* NbRu₄Ge₃ [No. 139]: PET-OMat-S (machine-learned potential) bulk modulus 209 GPa
* SrTiF₆ [No. 166]: r2SCAN bulk modulus 68 GPa
* TaSiP [No. 129]: r2SCAN bulk modulus 186 GPa
* RuAl₂ [No. 62]: PET-OMat-S (machine-learned potential) bulk modulus 158 GPa
* MnCoNbSi₂ [No. 119]: MACE-MPA-0 (machine-learned potential) (remark: not the ground state) bulk modulus 188 GPa
* La₂AgGa [No. 225]: PBEsol bulk modulus 57 GPa
* MoGeO₄ [No. 113]: MACE-MPA-0 (machine-learned potential) bulk modulus 198 GPa
* ordered Cd₀.₂₅Hg₀.₇₅Te [No. 121]: SevenNet-0 (machine-learned potential) bulk modulus 33 GPa